First-principles data

| Formula | Symmetry | System | Functional | Remark | Result | measured |
|---|---|---|---|---|---|---|
| triclinic ordered Si0.5Ge0.25Sn0.25 | No. 1 | neutral Cu at an interstitial site (Cu_i), simulation box of 32 atoms | BEEF-vdW | - | calculated E_LUMO − E_HOMO 0.000 eV | - |
| trigonal MgCa2S3 | No. 164 | - | r2SCAN+rVV10 | - | CBM effective mass 0.44 m0 | - |
| tetragonal Ba2Ca2SbBiS | No. 107 | (100) slab, 10.4 Å thick layer | DFT-PBEsol | - | electron affinity χ 1.98 eV | - |
| Co5Ta4 | - | (100)-cut slab, film thickness ~12 Å, {110}-oriented with respect to the parent cubic axes, Rh in place of the outermost Co | DFT-PBEsol | - | average DOS within approximately ±0.2 eV of the Fermi level 0.785 states/eV per atom | - |
| monoclinic WTaS3Se | No. 6 | two-dimensional crystal, 1L nanosheet | HSE12+SOC | doubtful | work function φ 5.70 eV | - |
| V4Mo5 | C2/m | (110) surface, 14.9 Å film | DFT-HSE06 | doubtful: it includes the strain energy of another functional's geometry | surface formation energy 3.35 J/m2 | - |
| orthorhombic Ag6Cu2Pd | No. 71 | - | DFT-r2SCAN | - | ΔEf 0.03 eV atom⁻¹ | - |
| orthorhombic AuAg3 | No. 59 | - | DFT-r2SCAN | - | volume per atom 17.4 A^3/atom | - |
| hexagonal Fe2Mn3Si3 | No. 193 | Bi-on-Si substitution (BiSi), dopant: Bi, 8.33% | rMS-RPBEl | - | average DOS within approximately ±0.4 eV of the Fermi level 0.549 states/eV per atom; spin polarization near EF -38.19 %; net μ_spin per cell 50.04 Bohr magnetons; largest single-site spin moment (m_max) 3.361 Bohr magnetons | - |
| triclinic Hg6SSe2Te3 | No. 1 | neutral Se-on-Te antisite defect (SeTe) (site 1 of 3), relative to the pure elements, supercell of 36 atoms | DFT-PBEsol | - | formation energy E_f -0.15 eV | - |
| monoclinic SnBi2FeO6 | No. 14 | - | r2SCAN+rVV10 | - | magnetic moment per atom 0.40 μB/atom | - |
| chalcopyrite magnesium silicon phosphide | - | Bi-on-Mg substitution (BiMg), 1/16 substitution | DFT-HSE06 | - | calculated largest spacing between adjacent energy levels near the Fermi level 0.983 eV; calculated E_LUMO − E_HOMO 0.000 eV | undoped MgSiP2 (chalcopyrite, I-42d): band gap 2.03 eV |